Simulation summary

[r2SCAN meta-GGA] TaPd6Pt (space group I4/mmm): formation energy per atom = -0.37 eV atom⁻¹
[r2SCAN meta-GGA] Zr5CuPb3 (space group P63/mcm, No. 193): formation energy per atom = -0.39 eV atom⁻¹
[r2SCAN+rVV10] Sr3LaSb3 (space group Cc): formation energy per atom = -1.36 eV atom⁻¹
[r2SCAN+rVV10] WMo2Te4S2 (space group P3m1, No. 156): formation energy per atom = -0.42 eV atom⁻¹
[r2SCAN meta-GGA] ScRhCu2 (space group I4/mmm, No. 139): formation energy per atom = -0.47 eV atom⁻¹
[r2SCAN+rVV10] Na2CeInTe4 (space group P2/m, No. 10): formation energy per atom = -1.10 eV atom⁻¹
[r2SCAN+rVV10] ordered In2Sn0.5Ge0.5S4 (space group R3m, No. 160): formation energy per atom = -0.56 eV atom⁻¹
[r2SCAN meta-GGA] K2AgPdF6 (space group Fm-3m, No. 225): formation energy per atom = -2.11 eV atom⁻¹
[r2SCAN meta-GGA] Ag3(AsO4)2 (space group P21/c, No. 14): formation energy per atom = -0.77 eV atom⁻¹
[r2SCAN+rVV10] K2NaUSe4 (space group P2/m): formation energy per atom = -1.46 eV atom⁻¹
[r2SCAN meta-GGA] La11Fe4Ga9 (space group Cmmm, No. 65): formation energy per atom = -0.35 eV atom⁻¹
[r2SCAN meta-GGA] KTiS2 (space group R3m, No. 160): formation energy per atom = -1.58 eV atom⁻¹